Compound, Space group, Theory, Calculated VBM–CBM gap [eV]
intermetallic Mg2NiCu3, "R-3m, no. 166", r2SCAN meta-GGA, 0.00